Calculated properties

Calculations on oxygen on a monolayer of Zn on Zn on Re(0001) at +3% strain with PET-MAD (a learned potential) yield an adsorption energy of atomic oxygen at 1/4 monolayer coverage of -3.51 eV, a differential O adsorption energy from 1/4 to 1/2 ML of -3.53 eV, a differential O chemisorption energy (1/2 → 1 ML) of -1.34 eV and a frequency of the oxygen vibration normal to the surface at 1/4 ML coverage of 207 1/cm.

Calculations on the C-doped a-Ti0.33(Si,Ge)0.67/Si0.5Ge0.5 contact (sample 2, dopant on Ge site 3 in plane 1, next to 1 Ti, 2 Ge and 1 Si) with r²SCAN (VASP, relaxed) yield a dopant segregation energy referenced to the bulk of 0.535 eV, an electron injection barrier shift of 0.00731 eV and a change in volume relative to the undoped structure of -6.86 Å3.

Calculations on As for Si in plane 2 (site 1, with 1 Ti and 4 Si as neighbours) at a contact of amorphous Ti0.50Si0.50 on Si, wide sample 1 with PET-MAD (a learned potential, unrelaxed) yield a dopant segregation energy referenced to the bulk of 0.24 eV.

With PET-MAD (a learned potential, unrelaxed), we obtain for S_Si at the a-Ti0.50Si0.50/Si contact (sample 11, plane 1, site 3, neighbours: 6 Ti, 2 Si) a dopant segregation energy referenced to the bulk of -1.33 eV.

With PET-MAD (a learned potential), we obtain for a Σ5(310) grain boundary in Mo with O for its roomy atom, in a 3-fold cell an E_seg per defect of 0.244 eV and a GB expansion eGB of 0.494 Å.

Calculations on oxygen on a monolayer of Ni on Cu on Ni(111) at +7% strain with PET-MAD (a learned potential) yield an adsorption energy of atomic oxygen at 1/4 monolayer coverage of -4.10 eV, a differential O adsorption energy from 1/4 to 1/2 ML of -3.28 eV, a differential O chemisorption energy (1/2 → 1 ML) of -1.71 eV and a frequency of the oxygen vibration normal to the surface at 1/4 ML coverage of 465 1/cm.

Calculations on a Σ9(221) CSL boundary in molybdenum in its second atomic arrangement with r²SCAN yield a grain boundary energy of 2.32 J/m^2, a GB expansion eGB of 0.255 Å and a specific grain boundary resistance of 0.9353 fΩ m².

Calculations on an elementary oxygen diffusion step along O–Si(IV)–O around site 59 (130° and 129° Si–O–Si linkages) in amorphous SiO2 sample G strained by +5.0% with PET-MAD (a learned potential) yield an energy difference for the hop (final minus initial) of -0.137 eV and a migration barrier Em of 1.76 eV.

Calculations on a (11-21) grain boundary in Ru with S for its roomy atom with PET-MAD (a learned potential) yield an E_seg per defect of -1.21 eV, a grain boundary energy of -0.243 J/m^2 and a GB expansion eGB of 0.615 Å.

With r²SCAN, we obtain for the Ru (10-13) GB + O interstitial (site #1) an E_seg per defect of -1.30 eV, a grain boundary energy of -0.144 J/m^2, a GB expansion eGB of 0.447 Å and a specific grain boundary resistance of 0.5882 fΩ m².

With r²SCAN (our DFT code, on a learned potential's structure), we obtain for a Σ5(210) grain boundary in Cu with S in hole 1 and its roomy atom taken out and its tight atom taken out a specific grain boundary resistance of 1.496 fΩ m².

Calculations on the pathway for SiH(NH2) insertion into the H3C-SiH3 bond with OrbMol (a learned potential, on PBE0 structures) yield a barrier to insertion of 103.05 kJ mol⁻¹, a reaction energy ΔE of -139.16 kJ mol⁻¹ and a singlet-triplet energy difference of the attacking reactant of 185.13 kJ mol⁻¹.

Calculations on the In-doped a-Co0.50Si0.50/Si contact (sample 1, dopant on Si site 1 in plane 4, with 4 Si neighbors) with a tunnelling model on r²SCAN (our DFT code, on VASP's structure, spin orbit: False) yield a decimal logarithm of the specific contact resistivity in ohm cm² of -9.22.

With HSE06, we obtain for B hopping along Si⁰-Si²⁺-O at a Si(001)/SiO2 interface, model B (entry 20: Si-Si 2.36 Å, Si-O-Si 142°) an energy difference for the hop (final minus initial) of -0.550 eV and a migration barrier Em of 1.15 eV.

Calculations on Al substituting for Si on the film side of the a-Ti0.50(Si,Ge)0.50/Si0.5Ge0.5 contact (site 7, coordinated to 5 Ti, 2 Ge and 1 Si, sample 3) with a tunnelling model on r²SCAN (our DFT code, unrelaxed, k points: 4) yield a decimal logarithm of the specific contact resistivity in ohm cm² of -9.07.

With r²SCAN (CP2K, on a learned potential's structure, spin orbit: False), we obtain for Ge diffusion via the Si²⁺-O-Si⁴⁺ pathway (across 15, ∠Si-O-Si = 142°) at the rough SiO2/Si(001) interface an energy difference for the hop (final minus initial) of 0.446 eV and a migration barrier Em of 1.71 eV.

Calculations on oxygen on a monolayer of Y on Pb on Y(0001) with PET-MAD (a learned potential) yield an adsorption energy of atomic oxygen at 1/4 monolayer coverage of -7.79 eV, a differential O adsorption energy from 1/4 to 1/2 ML of -7.58 eV, a differential O chemisorption energy (1/2 → 1 ML) of -7.51 eV and a frequency of the oxygen vibration normal to the surface at 1/4 ML coverage of 325 1/cm.

With r²SCAN (VASP), we obtain for O/Sc(0001) at -2% strain an adsorption energy of atomic oxygen at 1/4 monolayer coverage of -6.63 eV and a change in work function at a coverage of 1/4 monolayer of 0.015 eV.

With HSE06 + SOC, we obtain for a-Ti0.50Si0.50/Si contact sample #8 with Si-site P in the film (site #13, neighbors 6 × Ti, 1 × Si) a dopant segregation energy referenced to the bulk of -1.48 eV and an electron injection barrier shift of -0.0135 eV.

With PET-MAD (a learned potential), we obtain for a Σ = 3 (112) boundary in molybdenum with B_Mo at the site of large free volume an E_seg per defect of -0.1 eV, a grain boundary energy of 0.459 J/m^2 and a GB expansion eGB of 0.735 Å.

Calculations on Si hopping along NH(for O)-Si⁴⁺-NH(for O) at a Si(001)/SiO2 interface, model A (around 19: Si-O-Si 144° and 155°) with PET-MAD (a learned potential) yield a formation energy referenced to the atom in crystalline Si of 3.02 eV and an energy difference for the hop (final minus initial) of 0.664 eV.

With a tunnelling model on r²SCAN (VASP, relaxed, force limit: 0.01), we obtain for substitutional P on Si site 1 (3 Ge and 1 Si neighbors) in layer 2 of the a-Ti0.50(Si,Ge)0.50/Si0.5Ge0.5 interface (sample 4) a decimal logarithm of the specific contact resistivity in ohm cm² of -9.23.

With PET-MAD (a learned potential), we obtain for S hopping along Si⁴⁺-O-Si⁴⁺ in amorphous SiO2, model E (across 34: Si-O-Si 136°) a formation energy referenced to the atom in crystalline Si of 1.78 eV and a migration barrier Em of 0.749 eV.

Calculations on O/Rh(111) at +1.5% strain with r²SCAN (our DFT code) yield an adsorption energy of atomic oxygen at 1/4 monolayer coverage of -1.98 eV, a differential O adsorption energy from 1/4 to 1/2 ML of -1.60 eV, a differential O chemisorption energy (1/2 → 1 ML) of -0.867 eV and a frequency of the oxygen vibration normal to the surface at 1/4 ML coverage of 456 1/cm.

With r²SCAN (CP2K, relaxed), we obtain for Ga hopping along Si⁰-Si³⁺-O at a Si(110)/SiO2 interface, model E (entry 2: Si-Si 2.30 Å, Si-O-Si 121°) a formation energy referenced to the atom in crystalline Si of 1.53 eV and a migration barrier Em of 0.209 eV.

With a tunnelling model on r²SCAN (VASP, relaxed), we obtain for a-Ti0.33(Si,Ge)0.67/Si0.5Ge0.5 interface model 4 with Se_Ge in plane 5 (site 3, first shell of 1 Ge and 3 Si) a decimal logarithm of the specific contact resistivity in ohm cm² of -9.41.

Calculations on the B-doped a-Zr0.50Si0.50/Si contact (sample 3, dopant on Si site 1 in plane 1, with 4 Si neighbors) with r²SCAN (VASP, relaxed) yield a dopant segregation energy referenced to the bulk of -0.493 eV, an electron injection barrier shift of 0.154 eV and a change in volume relative to the undoped structure of -12.5 Å3.

Calculations on a Σ7(0001) twist grain boundary in ruthenium with r²SCAN yield a grain boundary energy of 1.18 J/m^2, a GB expansion eGB of 0.120 Å and a specific grain boundary resistance of 0.615 fΩ m².

With PET-MAD (a learned potential), we obtain for a Σ5(210) grain boundary in Cu with a vacancy at the loose site in a 2-fold supercell an E_seg per defect of 0.149 eV, a grain boundary energy of 1.72 J/m^2 and a GB expansion eGB of 0.689 Å.

Calculations on O/Ni(111) at +2% strain with r²SCAN (VASP) yield an adsorption energy of atomic oxygen at 1/4 monolayer coverage of -2.51 eV, a change in work function at a coverage of 1/4 monolayer of 0.91 eV and a frequency of the oxygen vibration normal to the surface at 1/4 ML coverage of 492 1/cm.

With kinetic Monte Carlo on PET-MAD (a learned potential), we obtain for oxygen on Pd_ML/Ru(0001) exposed to 1 L O2 at 450 K an oxygen surface coverage of 0.23 ML.

With r²SCAN (VASP, relaxed), we obtain for the Sb-doped a-Ni0.50Si0.50/Si contact (sample 3, dopant on Si site 1 in plane 3, with 4 Si neighbors) a dopant segregation energy referenced to the bulk of -0.639 eV, an electron injection barrier shift of -0.801 eV and a change in volume relative to the undoped structure of 8.27 Å3.